diamond-cubic Ge (Fd-3m), Cr on Ge's site, at the measured lattice, charge 0, spin 1, about Td symmetry, nucleus: Ge with 4 Ge at 2.44 to 2.45 Å, 4.01 Å from the atom with the most spin, mean of 12 alike
functional: PBEsol on HSE06 geometries
remark: may be spin-contaminated
integrated spin magnetization in the atom's Voronoi volume: -0.009 electrons

monoclinic HfO₂ (P2₁/c), complex of a fluorine atom occupying an oxygen lattice site and a lutetium atom occupying a hafnium lattice site, charge +1, spin 1/2, on the O site with 3 Hf at a mean 2.08 Å, about C1 symmetry, nucleus: Hf with 7 O at 2.04 to 2.24 Å, 2.15 Å from the atom with the most spin
functional: HSE06
integrated spin magnetization in the atom's Voronoi volume: -0.012 electrons
atomic p spin population ρ_p (PAW sphere): -0.001 electrons
d-projected spin magnetization within the atom's PAW sphere: -0.012 electrons

baddeleyite (ZrO₂), complex of a silicon atom occupying a zirconium lattice site and an oxygen vacancy, charge +1, spin 1/2, on the O site with 3 Zr at a mean 2.09 Å, about C1 symmetry, nucleus: Zr with 6 O at 2.04 to 2.35 Å, 3.82 Å from the atom with the most spin
functional: r²SCAN on HSE06 geometries
remark: this charge is never the stable one
integrated spin magnetization in the atom's Voronoi volume: 0.322 electrons

beta-Si₃N₄, iridium atom occupying a silicon lattice site, charge -2, spin 1/2, about C1 symmetry, nucleus: Si with 4 N at 1.63 to 1.77 Å, 3.04 Å from the atom with the most spin
functional: PBEsol on HSE06 geometries
remark: the ground state is unsure
integrated spin magnetization in the atom's Voronoi volume: 0.004 electrons

α-quartz GeO₂, complex of an aluminum atom occupying a germanium lattice site and an yttrium atom occupying a germanium lattice site, charge -1, spin 1/2, about C1 symmetry, nucleus: Y with 4 O at 2.07 to 2.22 Å, part of the defect, 2.22 Å from the atom with the most spin
functional: DD-PBE0 on HSE06 geometries
integrated spin magnetization in the atom's Voronoi volume: -0.002 electrons

HfSiO₄ (I4₁/amd), complex of a boron atom occupying a silicon lattice site and an yttrium atom occupying a hafnium lattice site, charge -1, spin 1/2, about Cs symmetry, nucleus: Hf with 8 O at 2.06 to 2.45 Å, 2.2 Å from the atom with the most spin
functional: r²SCAN on HSE06 geometries
integrated spin magnetization in the atom's Voronoi volume: -0.004 electrons

zincblende GaAs (F4̄3m), tantalum atom occupying a gallium lattice site, charge +1, spin 1/2, about D2d symmetry, nucleus: Ta with 4 As at 2.50 Å, part of the defect and with the most spin
functional: HSE06
integrated spin magnetization in the atom's Voronoi volume: 0.812 electrons
s-projected spin magnetization within the atom's PAW sphere: 0.147 electrons
d-projected spin magnetization within the atom's PAW sphere: 0.643 electrons

HfZrO₄ (Pc), complex of a fluorine atom occupying an oxygen lattice site and a tungsten atom occupying a hafnium lattice site, polar orthorhombic phase, Hf and Zr in alternate (001) planes, charge 0, spin 3/2, on the O site with 2 Hf and 1 Zr at a mean 2.11 Å, about C1 symmetry, nucleus: Zr with 7 O at 2.04 to 2.29 Å, 3.42 Å from the atom with the most spin
functional: HSE06
integrated spin magnetization in the atom's Voronoi volume: 0.011 electrons
s-projected spin magnetization within the atom's PAW sphere: 0.003 electrons
d-projected spin magnetization within the atom's PAW sphere: 0.008 electrons

wurtzite AlN, complex of a scandium atom occupying an aluminum lattice site and a titanium atom occupying an aluminum lattice site, charge 0, spin 1/2, about Cs symmetry, nucleus: Ti with 4 N at 1.96 to 2.04 Å, part of the defect and with the most spin
functional: DD-PBE0 on HSE06 geometries
integrated spin magnetization in the atom's Voronoi volume: 0.831 electrons

diamond cubic Si (Fd3̄m), complex of substitutional silver and the hydrogen interstitial, charge 0, spin 1, about C3v symmetry, nucleus: Si with 4 Si at 2.34 to 2.36 Å, 3.71 Å from the atom with the most spin, mean of 9 alike
functional: HSE06
remark: not fully relaxed
integrated spin magnetization in the atom's Voronoi volume: 0.029 electrons
s-projected spin magnetization within the atom's PAW sphere: 0.002 electrons
atomic p spin population ρ_p (PAW sphere): 0.011 electrons
d-projected spin magnetization within the atom's PAW sphere: 0.001 electrons

α-quartz SiO₂ (P3₂21), complex of a carbon atom occupying an oxygen lattice site and the copper interstitial, charge +2, spin 1/2, about C1 symmetry, nucleus: Si with 3 O at 1.59 to 1.60 Å and 1 C at 1.85 Å, 1.85 Å from the atom with the most spin
functional: HSE06
remark: may be spin-contaminated
integrated spin magnetization in the atom's Voronoi volume: 0.014 electrons
s-projected spin magnetization within the atom's PAW sphere: -0.004 electrons
atomic p spin population ρ_p (PAW sphere): -0.005 electrons
d-projected spin magnetization within the atom's PAW sphere: 0.006 electrons

rutile SnO₂ (P4₂/mnm), complex of a tantalum atom occupying a tin lattice site and a zinc atom occupying a tin lattice site, charge 0, spin 1/2, about Cs symmetry, nucleus: Sn with 6 O at 2.00 to 2.17 Å, 2.17 Å from the atom with the most spin
functional: DD-PBE0 on HSE06 geometries
integrated spin magnetization in the atom's Voronoi volume: -0.006 electrons

4H-SiC, complex of a magnesium atom occupying a silicon lattice site and the fluorine interstitial, 4H polytype, charge 0, spin 1/2, on the quasi-cubic site of Si, about Cs symmetry, nucleus: C with 3 Si at 1.85 to 1.86 Å and 1 Mg at 2.19 Å, with the most spin
functional: r²SCAN on HSE06 geometries
integrated spin magnetization in the atom's Voronoi volume: 0.584 electrons

MgO (Fm-3m), F on O's site next to N on O's site, charge +1, spin 1/2, about C2 symmetry, nucleus: F with 6 Mg at 2.17 to 2.25 Å, part of the defect, 2.98 Å from the atom with the most spin
functional: PBEsol on HSE06 geometries
integrated spin magnetization in the atom's Voronoi volume: -0.002 electrons

sinoite (Si₂N₂O), complex of a boron atom occupying a silicon lattice site and an oxygen-on-nitrogen antisite defect, charge +1, spin 1/2, about C1 symmetry, nucleus: Si with 1 O at 1.60 Å and 3 N at 1.69 to 1.82 Å, 1.82 Å from the atom with the most spin
functional: r²SCAN on HSE06 geometries
integrated spin magnetization in the atom's Voronoi volume: -0.008 electrons

C (Fd3̄m), complex of substitutional silicon and a vacancy, charge 0, spin 1, about D3d symmetry, nucleus: C with 4 C at 1.54 to 1.56 Å, 1.54 Å from the atom with the most spin, mean of 6 alike
functional: r²SCAN on HSE06 geometries
integrated spin magnetization in the atom's Voronoi volume: 0.000 electrons

rutile (TiO₂), technetium atom occupying a titanium lattice site, charge 0, spin 3/2, about D2h symmetry, nucleus: Ti with 6 O at 1.93 to 2.00 Å, 2.98 Å from the atom with the most spin, mean of 2 alike
functional: HSE06
integrated spin magnetization in the atom's Voronoi volume: 0.010 electrons
s-projected spin magnetization within the atom's PAW sphere: 0.002 electrons
atomic p spin population ρ_p (PAW sphere): 0.001 electrons
d-projected spin magnetization within the atom's PAW sphere: 0.008 electrons

cubic Y₂O₃, manganese atom occupying an yttrium lattice site, charge -1, spin 5/2, on the Y site with 6 O at a mean 2.28 Å, about S6 symmetry, nucleus: Mn with 6 O at 2.30 Å, part of the defect and with the most spin
functional: HSE06
integrated spin magnetization in the atom's Voronoi volume: 4.718 electrons
s-projected spin magnetization within the atom's PAW sphere: 0.021 electrons
atomic p spin population ρ_p (PAW sphere): 0.017 electrons
d-projected spin magnetization within the atom's PAW sphere: 4.564 electrons

beta-Ga₂O₃ (C2/m), complex of a fluorine atom occupying an oxygen lattice site and an iron atom occupying a gallium lattice site, charge 0, spin 2, on the O site with 3 Ga at a mean 1.91 Å and the Ga site with 6 O at a mean 2.00 Å, about C1 symmetry, nucleus: Fe with 5 O at 1.98 to 2.19 Å and 1 F at 2.26 Å, part of the defect and with the most spin
functional: DD-PBE0 on HSE06 geometries
integrated spin magnetization in the atom's Voronoi volume: 3.705 electrons

zincblende InP (F4̄3m), complex of a nitrogen atom occupying a phosphorus lattice site and a phosphorus vacancy, charge 0, spin 1/2, about C1 symmetry, nucleus: In with 4 P at 2.56 to 2.57 Å, 4.27 Å from the atom with the most spin
functional: r²SCAN on HSE06 geometries
remark: this charge is never the stable one
integrated spin magnetization in the atom's Voronoi volume: 0.013 electrons

zircon-type ZrSiO₄, complex of a phosphorus atom occupying a silicon lattice site and a silicon vacancy, charge 0, spin 1/2, about Cs symmetry, nucleus: Si with 4 O at 1.62 to 1.64 Å, 4.32 Å from the atom with the most spin, mean of 2 alike
functional: PBEsol on HSE06 geometries
integrated spin magnetization in the atom's Voronoi volume: 0.000 electrons

A-type La₂O₃, complex of a hafnium atom occupying a lanthanum lattice site and a lanthanum vacancy, charge -3, spin 1/2, about C1 symmetry, nucleus: La with 7 O at 2.32 to 2.90 Å, 3.75 Å from the atom with the most spin
functional: DD-PBE0 on HSE06 geometries
remark: not fully relaxed; probably depends on the cell's size
integrated spin magnetization in the atom's Voronoi volume: 0.103 electrons